r²SCAN+rVV10 gives InSiTe (space group R-3m) an electrons per atom (filled shells, In 5s) of 1.1, a band centre from the valence band top (filled shells, In 5s) of -6.17 eV, an electrons per atom (filled shells, In 5p) of 1.8, an electrons per atom (filled shells, Si 3p) of 2.8, a band centre from the valence band top (filled shells, Si 3p) of -3.63 eV and an electrons per atom (filled shells, Te 5s) of 1.7.
r²SCAN predicts that GaNi$_2$La (space group Pmma) has an electrons per atom (filled shells, Ga 4s) of 1.2, a band centre from the Fermi level (filled shells, Ga 4s) of -6.68 eV, an electrons per atom (filled shells, Ga 4p) of 2.2 and a band centre from the Fermi level (filled shells, Ga 4p) of -2.49 eV.
r²SCAN+U predicts that V$_5$MgO$_{10}$ (space group P1) has an electrons per atom (filled shells, V 3d) of 3.0, a band centre from the valence band top (filled shells, V 3d) of -3.61 eV, an electrons per atom (filled shells, O 2p) of 5.0 and a band centre from the valence band top (filled shells, O 2p) of -4.65 eV.
r²SCAN predicts that Mn5Al2SiB2 (space group P4/mbm) has an electrons per atom (filled shells, B 2p) of 2.7 and a band centre from the Fermi level (filled shells, B 2p) of -4.53 eV.
r²SCAN predicts that Ce2IrIn8 (space group P4/mmm) has an electrons per atom (filled shells, Ce 5d) of 2.6, a band centre from the Fermi level (filled shells, Ce 5d) of -2.27 eV, an electrons per atom (filled shells, Ce 4f) of 1.1, a band centre from the Fermi level (filled shells, Ce 4f) of -0.44 eV, an electrons per atom (filled shells, Ir 5d) of 8.1 and a band centre from the Fermi level (filled shells, Ir 5d) of -2.57 eV.
r²SCAN predicts that SnGa$_3$Ir$_4$Sr$_2$ (space group P$\bar{4}$m2) has an electrons per atom (filled shells, Ir 5d) of 8.3, a band centre from the Fermi level (filled shells, Ir 5d) of -2.33 eV, an electrons per atom (filled shells, Ga 4s) of 1.3, a band centre from the Fermi level (filled shells, Ga 4s) of -6.81 eV, an electrons per atom (filled shells, Ga 4p) of 2.3 and a band centre from the Fermi level (filled shells, Ga 4p) of -3.15 eV.
r²SCAN+rVV10 predicts that Bi$_3$Sb (space group R3m) has an electrons per atom (filled shells, Bi 6s) of 1.9, a band centre from the Fermi level (filled shells, Bi 6s) of -10.93 eV, an electrons per atom (filled shells, Bi 6p) of 3.1, a band centre from the Fermi level (filled shells, Bi 6p) of -2.74 eV, an electrons per atom (filled shells, Sb 5s) of 1.8 and a band centre from the Fermi level (filled shells, Sb 5s) of -9.13 eV.
r²SCAN gives Al$_{12}$NbZr$_3$ (space group P4mm) an electrons per atom (filled shells, Zr 4d) of 3.6, a band centre from the Fermi level (filled shells, Zr 4d) of -2.41 eV, an electrons per atom (filled shells, Nb 4d) of 4.7, a band centre from the Fermi level (filled shells, Nb 4d) of -2.62 eV, an electrons per atom (filled shells, Al 3p) of 2.1 and a band centre from the Fermi level (filled shells, Al 3p) of -3.83 eV.
r²SCAN gives NbZrGe$_2$Sb$_2$ (space group P4mm) an electrons per atom (filled shells, Ge 4p) of 2.7, a band centre from the Fermi level (filled shells, Ge 4p) of -3.54 eV, an electrons per atom (filled shells, Sb 5s) of 1.6, a band centre from the Fermi level (filled shells, Sb 5s) of -9.58 eV, an electrons per atom (filled shells, Sb 5p) of 3.3 and a band centre from the Fermi level (filled shells, Sb 5p) of -3.15 eV.
r²SCAN predicts that InTe$_2$O$_5$F (space group C222$_1$) has an electrons per atom (filled shells, Te 5p) of 1.9, a band centre from the valence band top (filled shells, Te 5p) of -4.08 eV, an electrons per atom (filled shells, O 2p) of 5.0, a band centre from the valence band top (filled shells, O 2p) of -2.50 eV, an electrons per atom (filled shells, F 2p) of 5.6 and a band centre from the valence band top (filled shells, F 2p) of -3.46 eV.
r²SCAN predicts that Sc4AgGaAl2 (space group R-3m) has an electrons per atom (filled shells, Ga 4p) of 2.5, a band centre from the Fermi level (filled shells, Ga 4p) of -2.68 eV, an electrons per atom (filled shells, Al 3p) of 2.6 and a band centre from the Fermi level (filled shells, Al 3p) of -2.32 eV.
r²SCAN+rVV10 predicts that Ba$_2$NaKI$_6$ (space group R3) has an electrons per atom (filled shells, K 3p) of 6.0, a band centre from the valence band top (filled shells, K 3p) of -12.28 eV, an electrons per atom (filled shells, Ba 5p) of 6.0, a band centre from the valence band top (filled shells, Ba 5p) of -11.98 eV, an electrons per atom (filled shells, I 5p) of 5.8 and a band centre from the valence band top (filled shells, I 5p) of -0.75 eV.
r²SCAN gives SnIrTa (space group F$\bar{4}$3m) an electrons per atom (filled shells, Ta 5d) of 3.8, a band centre from the valence band top (filled shells, Ta 5d) of -2.11 eV, an electrons per atom (filled shells, Ir 5d) of 8.0, a band centre from the valence band top (filled shells, Ir 5d) of -3.05 eV, an electrons per atom (filled shells, Sn 5s) of 1.3 and a band centre from the valence band top (filled shells, Sn 5s) of -7.81 eV.
r²SCAN gives Ag$_3$Te$_2$ (space group Ibam) an electrons per atom (filled shells, Ag 4d) of 9.9, a band centre from the Fermi level (filled shells, Ag 4d) of -4.37 eV, an electrons per atom (filled shells, Te 5s) of 1.9, a band centre from the Fermi level (filled shells, Te 5s) of -11.35 eV, an electrons per atom (filled shells, Te 5p) of 4.6 and a band centre from the Fermi level (filled shells, Te 5p) of -2.78 eV.
r²SCAN predicts that TiCoOsAl (space group F-43m) has an electrons per atom (filled shells, Ti 3d) of 2.8, a band centre from the valence band top (filled shells, Ti 3d) of -2.71 eV, an electrons per atom (filled shells, Co 3d) of 7.9, a band centre from the valence band top (filled shells, Co 3d) of -2.00 eV, an electrons per atom (filled shells, Os 5d) of 7.3 and a band centre from the valence band top (filled shells, Os 5d) of -2.93 eV.
r²SCAN gives Y6Au2N (space group P21/c) an electrons per atom (filled shells, Y 4d) of 2.0, a band centre from the Fermi level (filled shells, Y 4d) of -1.66 eV, an electrons per atom (filled shells, Au 5d) of 9.5, a band centre from the Fermi level (filled shells, Au 5d) of -4.97 eV, an electrons per atom (filled shells, N 2p) of 4.2 and a band centre from the Fermi level (filled shells, N 2p) of -3.84 eV.
r²SCAN+rVV10 predicts that TlIn2I3 (space group P21/m) has an electrons per atom (filled shells, I 5p) of 5.2 and a band centre from the valence band top (filled shells, I 5p) of -2.10 eV.
r²SCAN gives YSeS (space group Immm) an electrons per atom (filled shells, Y 4d) of 1.8, an electrons per atom (filled shells, Se 4p) of 4.4, a band centre from the valence band top (filled shells, Se 4p) of -2.69 eV, an electrons per atom (filled shells, S 3p) of 4.7 and a band centre from the valence band top (filled shells, S 3p) of -1.91 eV.
r²SCAN gives Ga$_5$Rh$_2$Ba (space group Immm) an electrons per atom (filled shells, Ga 4p) of 2.1 and a band centre from the Fermi level (filled shells, Ga 4p) of -3.17 eV.
r²SCAN gives La2YIn9 (space group P4/mmm) an electrons per atom (filled shells, In 5s) of 1.1, a band centre from the Fermi level (filled shells, In 5s) of -5.21 eV, an electrons per atom (filled shells, In 5p) of 1.8 and a band centre from the Fermi level (filled shells, In 5p) of -2.67 eV.
r²SCAN predicts that CuRuHfSc (space group P4mm) has an electrons per atom (filled shells, Cu 3d) of 9.6 and a band centre from the Fermi level (filled shells, Cu 3d) of -3.44 eV.
r²SCAN predicts that In$_3$RhMgLa (space group Pmma) has an electrons per atom (filled shells, In 5s) of 1.1, a band centre from the Fermi level (filled shells, In 5s) of -5.68 eV, an electrons per atom (filled shells, In 5p) of 2.3 and a band centre from the Fermi level (filled shells, In 5p) of -2.54 eV.
r²SCAN predicts that Ga$_3$Ag$_3$Y (space group P2$_1$/m) has an electrons per atom (filled shells, Y 4d) of 2.2, a band centre from the Fermi level (filled shells, Y 4d) of -2.48 eV, an electrons per atom (filled shells, Ag 4d) of 9.8, a band centre from the Fermi level (filled shells, Ag 4d) of -5.28 eV, an electrons per atom (filled shells, Ga 4s) of 1.2 and a band centre from the Fermi level (filled shells, Ga 4s) of -6.75 eV.
r²SCAN predicts that ZrPa$_3$Li$_3$Se$_8$ (space group R$\bar{3}$m) has an electrons per atom (filled shells, Pa 6d) of 2.5, an electrons per atom (filled shells, Pa 5f) of 1.8, a band centre from the Fermi level (filled shells, Pa 5f) of -0.94 eV, an electrons per atom (filled shells, Zr 4d) of 2.8, an electrons per atom (filled shells, Se 4p) of 4.6 and a band centre from the Fermi level (filled shells, Se 4p) of -3.69 eV.